Compound & Space group & System & Functional & Result \\
\hline
La5AsS4 & I4/mmm, No. 139 & - & r2SCAN & phonon-limited resistivity at 300 K along the best direction in r2SCAN, with any correction for spin-orbit coupling 21.53 μΩ cm \\
Cu3AsSe4 & I-42m & - & r2SCAN & phonon-limited resistivity at 300 K along the best direction in r2SCAN, with any correction for spin-orbit coupling 66.00 μΩ cm \\
CaY intermetallic & R-3m, No. 166 & - & r2SCAN & phonon-limited resistivity at 300 K along the best direction in r2SCAN, with any correction for spin-orbit coupling 78.24 μΩ cm \\
Nb4Pd5 intermetallic & I4/mmm, No. 139 & - & r2SCAN & phonon-limited resistivity at 300 K along the best direction in r2SCAN, with any correction for spin-orbit coupling 71.34 μΩ cm \\
magnesium scandium sulfide (MgSc2S3) & C2/m, No. 12 & spin-orbit: if heavy & r2SCAN & phonon-limited resistivity at 300 K along the best direction in r2SCAN, with any correction for spin-orbit coupling 44.18 μΩ cm; ratio of the highest to the lowest resistivity by direction in r2SCAN, with any correction for spin-orbit coupling 1.45; phonon-limited resistivity at 77 K by Ziman's formula in r2SCAN, with any correction for spin-orbit coupling 7.88 μΩ cm; rise of the phonon-limited resistivity with temperature at 300 K 0.364 % per K; Drude lifetime of the electrons at 300 K in r2SCAN, with any correction for spin-orbit coupling 6.2 fs; plasma energy in r2SCAN, with any correction for spin-orbit coupling 3.98 eV \\
Zr3Al intermetallic & I4/mmm, No. 139 & - & r2SCAN & phonon-limited resistivity at 300 K along the best direction in r2SCAN, with any correction for spin-orbit coupling 41.69 μΩ cm \\
palladium indium selenide (Pd5InSe2) & I4/mmm, No. 139 & - & r2SCAN & phonon-limited resistivity at 300 K along the best direction in r2SCAN, with any correction for spin-orbit coupling 41.60 μΩ cm \\
calcium yttrium oxide (CaY2O2) & I4/mmm, No. 139 & - & r2SCAN & phonon-limited resistivity at 300 K along the best direction in r2SCAN, with any correction for spin-orbit coupling 11.71 μΩ cm \\
hexagonal close-packed zinc & - & - & r2SCAN & phonon-limited resistivity at 300 K along the best direction in r2SCAN, with any correction for spin-orbit coupling 5.81 μΩ cm \\
Sc5GeSe5 & C2/m & - & r2SCAN & phonon-limited resistivity at 300 K along the best direction in r2SCAN, with any correction for spin-orbit coupling 25.48 μΩ cm \\
niobium sulfide (Nb3S2) & I4/mmm, No. 139 & - & r2SCAN & phonon-limited resistivity at 300 K along the best direction in r2SCAN, with any correction for spin-orbit coupling 22.59 μΩ cm \\
Sc4GeS3 & I4/mmm & - & r2SCAN & phonon-limited resistivity at 300 K along the best direction in r2SCAN, with any correction for spin-orbit coupling 21.36 μΩ cm \\
Sc5Si3 & P63/mcm & - & r2SCAN & phonon-limited resistivity at 300 K along the best direction in r2SCAN, with any correction for spin-orbit coupling 88.65 μΩ cm \\
Tm2CdIn5 & P4/mmm & spin-orbit: if heavy & r2SCAN & phonon-limited resistivity at 300 K along the best direction in r2SCAN, with any correction for spin-orbit coupling 12.67 μΩ cm; ratio of the highest to the lowest resistivity by direction in r2SCAN, with any correction for spin-orbit coupling 1.09; phonon-limited resistivity at 77 K by Ziman's formula in r2SCAN, with any correction for spin-orbit coupling 2.66 μΩ cm; rise of the phonon-limited resistivity with temperature at 300 K in r2SCAN, with any correction for spin-orbit coupling 0.345 % per K; Drude lifetime of the electrons at 300 K in r2SCAN, with any correction for spin-orbit coupling 11.3 fs; plasma energy in r2SCAN, with any correction for spin-orbit coupling 5.77 eV \\
molybdenum mononitride (MoN) & P63/mmc, No. 194 & - & r2SCAN & phonon-limited resistivity at 300 K along the best direction in r2SCAN, with any correction for spin-orbit coupling 14.05 μΩ cm \\
Zn3GaO4 & I-42m & - & r2SCAN & phonon-limited resistivity at 300 K along the best direction in r2SCAN, with any correction for spin-orbit coupling 18.28 μΩ cm \\
scandium titanium nitride (Sc5Ti3N8) & R-3m, No. 166 & - & r2SCAN & phonon-limited resistivity at 300 K along the best direction in r2SCAN, with any correction for spin-orbit coupling 15.57 μΩ cm \\
calcium yttrium selenide (CaY2Se3) & P-3m1, No. 164 & - & r2SCAN & phonon-limited resistivity at 300 K along the best direction in r2SCAN, with any correction for spin-orbit coupling 51.68 μΩ cm \\
C14 YMg2 & P63/mmc, No. 194 & - & r2SCAN & phonon-limited resistivity at 300 K along the best direction in r2SCAN, with any correction for spin-orbit coupling 38.92 μΩ cm \\
YScS2 & R-3m & - & r2SCAN & phonon-limited resistivity at 300 K along the best direction in r2SCAN, with any correction for spin-orbit coupling 29.42 μΩ cm \\
yttrium zirconium nitride (Y2Zr2N3) & C2/m, No. 12 & - & r2SCAN & phonon-limited resistivity at 300 K along the best direction in r2SCAN, with any correction for spin-orbit coupling 42.26 μΩ cm \\
Sr2Zn3Al & P-6m2 & - & r2SCAN & phonon-limited resistivity at 300 K along the best direction in r2SCAN, with any correction for spin-orbit coupling 22.96 μΩ cm \\
NiGaGe & F-43m & - & r2SCAN & phonon-limited resistivity at 300 K along the best direction in r2SCAN, with any correction for spin-orbit coupling 9.58 μΩ cm \\
A15 Mo3Ge & Pm-3n, No. 223 & - & r2SCAN & phonon-limited resistivity at 300 K along the best direction in r2SCAN, with any correction for spin-orbit coupling 15.32 μΩ cm \\
antiperovskite La3InO & - & spin-orbit: if heavy & r2SCAN & phonon-limited resistivity at 300 K along the best direction in r2SCAN, with any correction for spin-orbit coupling 25.65 μΩ cm; ratio of the highest to the lowest resistivity by direction in r2SCAN, with any correction for spin-orbit coupling 1.00; phonon-limited resistivity at 77 K by Ziman's formula in r2SCAN, with any correction for spin-orbit coupling 4.64 μΩ cm; rise of the phonon-limited resistivity with temperature at 300 K in r2SCAN, with any correction for spin-orbit coupling 0.359 % per K; Drude lifetime of the electrons at 300 K in r2SCAN, with any correction for spin-orbit coupling 13.5 fs; plasma energy in r2SCAN, with any correction for spin-orbit coupling 3.76 eV \\
Sr2Cu5Al5 intermetallic & Cmmm, No. 65 & spin-orbit: if heavy & r2SCAN & phonon-limited resistivity at 300 K along the best direction in r2SCAN, with any correction for spin-orbit coupling 14.07 μΩ cm; ratio of the highest to the lowest resistivity by direction in r2SCAN, with any correction for spin-orbit coupling 1.49; phonon-limited resistivity at 77 K by Ziman's formula in r2SCAN, with any correction for spin-orbit coupling 2.46 μΩ cm; rise of the phonon-limited resistivity with temperature at 300 K in r2SCAN, with any correction for spin-orbit coupling 0.372 % per K; Drude lifetime of the electrons at 300 K 11.72 fs; plasma energy in r2SCAN 4.94 eV \\
YZn11Al intermetallic & Imm2, No. 44 & spin-orbit: if heavy & r2SCAN & phonon-limited resistivity at 300 K along the best direction in r2SCAN, with any correction for spin-orbit coupling 8.61 μΩ cm; ratio of the highest to the lowest resistivity by direction in r2SCAN, with any correction for spin-orbit coupling 1.61; phonon-limited resistivity at 77 K by Ziman's formula in r2SCAN, with any correction for spin-orbit coupling 2.03 μΩ cm; rise of the phonon-limited resistivity with temperature at 300 K in r2SCAN, with any correction for spin-orbit coupling 0.355 % per K; Drude lifetime of the electrons at 300 K in r2SCAN, with any correction for spin-orbit coupling 12.2 fs; plasma energy in r2SCAN, with any correction for spin-orbit coupling 5.90 eV \\
gallium aluminum carbide (GaAl2C) & P63/mmc, No. 194 & - & r2SCAN & phonon-limited resistivity at 300 K along the best direction in r2SCAN, with any correction for spin-orbit coupling 13.85 μΩ cm \\
DyCd2 intermetallic & P6/mmm, No. 191 & - & r2SCAN & phonon-limited resistivity at 300 K along the best direction in r2SCAN, with any correction for spin-orbit coupling 25.74 μΩ cm \\
Sc6Se2S3 & C2/m, No. 12 & - & r2SCAN & phonon-limited resistivity at 300 K along the best direction in r2SCAN, with any correction for spin-orbit coupling 46.51 μΩ cm \\
InZr3N2 & P63/mmc & - & r2SCAN & phonon-limited resistivity at 300 K along the best direction in r2SCAN, with any correction for spin-orbit coupling 87.97 μΩ cm \\
titanium vanadium gallium carbide (TiVGaC) & P63mc, No. 186 & spin-orbit: if heavy & r2SCAN & phonon-limited resistivity at 300 K along the best direction in r2SCAN, with any correction for spin-orbit coupling 24.17 μΩ cm; ratio of the highest to the lowest resistivity by direction in r2SCAN, with any correction for spin-orbit coupling 1.05; phonon-limited resistivity at 77 K by Ziman's formula 2.32 μΩ cm; rise of the phonon-limited resistivity with temperature at 300 K in r2SCAN, with any correction for spin-orbit coupling 0.425 % per K; Drude lifetime of the electrons at 300 K in r2SCAN, with any correction for spin-orbit coupling 20.3 fs; plasma energy in r2SCAN, with any correction for spin-orbit coupling 3.10 eV \\